First-principles data

## orthorhombic Ni7PdCu4Sn4 [Pmmm, no. 47]
DFT (LDA) results
D(E) averaged from about 0.4 eV below to about 0.4 eV above EF: 0.564 states/eV per atom

## orthorhombic WMo2Pt [Amm2, no. 38]
DFT-PBEsol results
D(E) averaged from about 0.4 eV below to about 0.4 eV above EF: 0.824 states/eV per atom

## monoclinic Y4Ir4Ga [C2/m, no. 12], V_Y^0 center (6-fold site), cell size N_atoms = 27
TM results
D(E) averaged from about 0.4 eV below to about 0.4 eV above EF: 0.611 states/eV per atom

## orthorhombic Ba5SnGe2 [Fmmm, no. 69]
HISS results
D(E) averaged from about 0.4 eV below to about 0.4 eV above EF: 0.237 states/eV per atom

## cubic TiCu2Al [Fm-3m, no. 225], Pd_Cu center, 1/16 substitution
hybrid DFT (HSE06) results
D(E) averaged from about 0.4 eV below to about 0.4 eV above EF: 0.282 states/eV per atom

## tetragonal Mo5Ag2 [I4/mmm, no. 139], Zn_Ag center, 25% Zn substitution
DFT (r2SCAN) results
D(E) averaged from about 0.4 eV below to about 0.4 eV above EF: 0.761 states/eV per atom

## tetragonal Zr4Ag [I4/mmm, no. 139], Zr_i^0 center, cell size N_atoms = 25
hybrid DFT (HSE06) results
D(E) averaged from about 0.4 eV below to about 0.4 eV above EF: 0.799 states/eV per atom

## AlB2-type HfB2
DFT (LDA) results
D(E) averaged from about 0.4 eV below to about 0.4 eV above EF: 0.098 states/eV per atom

## orthorhombic Ir5Rh3 [Cmmm, no. 65]
optB88-vdW results
D(E) averaged from about 0.4 eV below to about 0.4 eV above EF: 1.116 states/eV per atom

## tetragonal Mn2ZnAl [P4/mmm, no. 123]
DFT (r2SCAN) results
D(E) averaged from about 0.4 eV below to about 0.4 eV above EF: 0.549 states/eV per atom
spin polarization near the Fermi level: -41.26 %
shear modulus (VRH average): 66.32 GPa
VRH Young's modulus: 161.8 GPa
C11: 175.2 GPa
C12: 55.45 GPa

## tetragonal TlCuF3 [I4/mcm, no. 140], V_F^0 center (2-fold site), cell size N_atoms = 30
hybrid DFT (HSE06) results
D(E) averaged from about 0.4 eV below to about 0.4 eV above EF: 0.197 states/eV per atom

## monoclinic Zr4AsS5 [C2/m, no. 12]
TM results
D(E) averaged from about 0.4 eV below to about 0.4 eV above EF: 0.428 states/eV per atom